Simulation summary

compound	symmetry	case	functional	remark	result	observed
tantalum niobium nitride Ta2NbN3	P-6m2	-	PW91	doubtful: it includes the strain energy of another functional's geometry	relative energy vs. P63/mmc ordering 2.461 meV atom⁻¹	-
barium tin zirconium oxide BaSnZr2O6	P4/mmm	-	LAK	-	calculated smallest direct gap 3.669 eV	-
KO3Br	R3m	+4.5% shear strain between [0001] and [11-20]	DFT (r2SCAN)	-	calculated smallest direct gap 4.010 eV	-
Li5NCl2	R-3m	-0.75% uniaxial strain along [1-100]	DFT (r2SCAN)	-	calculated energy band gap 2.54 eV	-
ordered GdGe0.5Si0.5	Amm2	-	DFT-PBEsol	-	average volume per atom 22.1 Å³ per atom	-
FeNiTi2O6	R3	-1% biaxial strain in the (0001) plane	DFT-PBE	-	maximum local spin moment 3.669 Bohr magnetons; E(ε) − E(0) 5.607 meV atom⁻¹; ⟨σ∥⟩ (tension positive) -2.754 GPa	-
La2BiO2	I4/mmm	-	WC	-	N(E) within ~0.2 eV of EF 0.159 states/eV per atom	-
YSc4GaN6	Cm	-	DFT (r2SCAN)	-	average volume per atom 11.8 Å³ per atom	-
intermetallic CoPd	P4/mmm	+2% biaxial strain in the (001) plane	DFT (r2SCAN)	-	net spin moment 1.22 μB per atom	unstrained CoPd (Fm-3m): saturation moment per atom = 1.16 μB (extrapolated to 0 K and infinite field, magnetic induction)
InAl3Sb4	Pmm2	-2.25% biaxial strain in the (100) plane, other dimensions held	DFT-PBEsol	-	calculated smallest direct gap 0.904 eV	-
CsCl-type silver monobromide	-	-	DFT-PBEsol	-	crystal density 7.302 g/cm^3; average nearest-neighbor distance ⟨dNN⟩ 3.027 Å; cell length a 3.495 Å; average nearest-neighbor distance at the 8-coordinate Ag site 3.027 Å	AgBr (face centered cubic, Fm-3m): density = 6.47 g/cm³
tin tungsten selenide SnWSe4	P-6m2	-	rev-vdW-DF2	-	formation enthalpy -0.22 eV atom⁻¹	-
AlB5N4As2	P3m1	-	MACE-MPA-0 (machine-learned potential)	doubtful: it includes the strain energy of another functional's geometry	formation enthalpy -0.07 eV atom⁻¹	-
strontium metaniobate	P4/mmm	-	DFT (r2SCAN)	doubtful	orientationally averaged effective hole mass (harmonic average) 1.440 m_e	-
ordered PbTi0.5Zr0.5O3	P4mm	-	vdW-DF-C09	-	formation enthalpy -2.68 eV atom⁻¹	-
HfPtSi4	Amm2	at 4 GPa	PET-OMat-S (machine-learned potential)	-	average volume per atom 14.9 Å³ per atom	-